GGA-PBE gives a WAs2(100) slab (#12) (thickness t = 16.0 Å) a surface energy per unit area of 1.11 J m-2.
MACE-MPA-0 (machine-learned potential) predicts that a VNiSi(110) slab (#216) (thickness t = 9.6 Å) has a surface energy per unit area of 1.94 J m-2.
PET-OMat-S+D3(BJ) (machine-learned potential) gives a ZrGeO4(001) slab (#88) (thickness t = 13.2 Å) a surface energy per unit area of 1.22 J m-2.
MACE-MPA-0 (machine-learned potential) gives the (10-10) surface of HfTi2N3 (P-3m1) (10.6 Å film) a surface energy per unit area of 2.53 J m-2.
GGA-PBEsol gives a rutile-type RuO2(001) slab (thickness t = 7.7 Å) a surface energy per unit area of 2.03 J m-2.
rSCAN gives a Cs2NaScF6(110) slab (#225) (thickness t = 6.1 Å) (remark: doubtful: it includes the strain energy of another functional's geometry) a surface energy per unit area of 0.42 J m-2.
GGA-PBEsol predicts that a rock-salt MgO(110) slab (thickness t = 6.0 Å) (remark: doubtful: it includes the strain energy of another functional's geometry) has a surface energy per unit area of 2.26 J m-2. Measurements on MgO (Fm-3m) find a mean surface energy of 1 J/m² (298 K, in vacuum or inert gas).
r2SCAN meta-GGA gives the (110) surface of AlSb (F-43m) (6.6 Å film) (remark: doubtful: it includes the strain energy of another functional's geometry) a surface energy per unit area of 0.69 J m-2.
DFT-LDA predicts that the (11-20) surface of Li3Sb (P63/mmc) (4.6 Å film) has a surface energy per unit area of 0.58 J m-2.
SevenNet-0 (machine-learned potential) predicts that the (11-20) surface of CaCN2 (R-3m) (3.7 Å film) has a surface energy per unit area of 0.47 J m-2.
PBE+D4 predicts that a Bi2O2Se(101) slab (#139) (thickness t = 11.2 Å) has a surface energy per unit area of 0.71 J m-2.
GGA-PBE predicts that a Pb2SSe(110) slab (#123) (thickness t = 12.0 Å) (remark: doubtful: it includes the strain energy of another functional's geometry) has a surface energy per unit area of 0.14 J m-2.
PET-MAD-S 1.6 (machine-learned potential) gives a TiGeSi(010) slab (#43) (thickness t = 8.6 Å) a surface energy per unit area of 1.73 J m-2.
DFT-LDA gives a SrRu2As2(100) slab (#139) (thickness t = 4.2 Å) (remark: doubtful: it includes the strain energy of another functional's geometry) a surface energy per unit area of 1.63 J m-2.
GGA-PBEsol gives the (001) surface of KF (Fm-3m) (10.8 Å film) a surface energy per unit area of 0.19 J m-2.
GGA-PBE gives a CaTi2O5(010) slab (#59) (thickness t = 5.9 Å) a surface energy per unit area of 0.64 J m-2.
PET-MAD-S 1.6 (machine-learned potential) gives an orthorhombic PbF2(010) slab (thickness t = 5.8 Å) a surface energy per unit area of 0.40 J m-2.
WC predicts that the (0001) surface of InCu3O2 (R-3m) (13.1 Å film) has a surface energy per unit area of 0.10 J m-2.
MEAM (force field) gives a NiCu(110) slab (#12) (thickness t = 4.7 Å) a surface energy per unit area of 1.75 J m-2.
MACE-MPA-0 (machine-learned potential) gives a B2 MgSc(110) slab (#221) (thickness t = 15.1 Å) a surface energy per unit area of 0.97 J m-2.
MACE-MPA-0 (machine-learned potential) gives a MoSiC2(11-20) slab (#160) (thickness t = 4.7 Å) a surface energy per unit area of 2.08 J m-2.
GGA-PBEsol gives a Sc4AlN5(100) slab (#12) (thickness t = 18.2 Å) (remark: doubtful: it includes the strain energy of another functional's geometry) a surface energy per unit area of 3.50 J m-2.
MEAM (force field) gives a Fe4Co(001) slab (#139) (thickness t = 21.4 Å) a surface energy per unit area of 2.52 J m-2.
MS2 predicts that the (110) surface of α-SnS (Pnma) (5.7 Å film) has a surface energy per unit area of 0.49 J m-2.
PET-OMat-S (machine-learned potential) predicts that the (001) surface of scheelite-type RbTcO4 (I41/a) (13.1 Å film) has a surface energy per unit area of 0.12 J m-2.
MACE-MPA-0 (machine-learned potential) predicts that a VMoCo2Si2(100) slab (#31) (thickness t = 5.3 Å) has a surface energy per unit area of 2.73 J m-2.
PBE+D4 gives the (010) surface of InAl2PAs2 (Cm) (8.1 Å film) (remark: doubtful: it includes the strain energy of another functional's geometry) a surface energy per unit area of 0.88 J m-2.
GGA-PBE predicts that a L12 TaCo3(111) slab (thickness t = 8.4 Å) has a surface energy per unit area of 2.76 J m-2.
MACE-MPA-0 (machine-learned potential) predicts that a CuO(101) slab (#131) (thickness t = 7.6 Å) has a surface energy per unit area of 0.53 J m-2.
GGA-PBEsol gives a wurtzite BN(11-20) slab (thickness t = 5.1 Å) (remark: doubtful: it includes the strain energy of another functional's geometry) a surface energy per unit area of 2.44 J m-2.
r2SCAN meta-GGA gives a 2H-ZnSe(10-10) slab (thickness t = 3.5 Å) a surface energy per unit area of 0.31 J m-2. When ZnSe (F-43m) is measured, the surface energy is 0.6 J/m² ((110) face, fracture energy, fracture experiments).
PET-OMAD-S (machine-learned potential) gives a W2C(001) slab (#60) (thickness t = 10.4 Å) a surface energy per unit area of 3.44 J m-2.